Computed values

crystal & system & method & remark & ΔE‡ relative to the separated reactants [eV] & Ea from the adsorbed state [eV] & reaction energy from the separated reactants to the adsorbed products [eV] & reaction energy from the separated reactants to the separated products [eV] \\
\hline
β-Si3N4(0001) with 6.0 × 10¹⁴ cm⁻² OH and 6.0 × 10¹⁴ cm⁻² NH & reaction O-[C3H9Si]* + HfCl4 → O-HfCl3* + [C3H9Si]Cl at a full inhibitor layer of (dimethylamino)trimethylsilane (bound by SiMe3(NMe2) + H* → SiC3H9* + C2H7N; 2.0 per nm²), less one molecule per cell,, surface cell area 1.50 nm² & r2SCAN+rVV10 & not checked against measurements; the slab has a lower form & 1.55 & 3.37 & -0.23 & 0.40 \\